Task: estimate the DFT (PBEsol) result for Y2ScAg3 [P4/mmm] (remark: without LO-TO splitting).
Answer: highest optical phonon frequency at Γ 195 1/cm

Q: What does DFT (PBEsol) give for Al2InGa2As5 [Cm] (-1.2% biaxial strain in the (010) plane)?
A: The lowest zone-center optical phonon frequency (negative if imaginary) is 51.25 1/cm.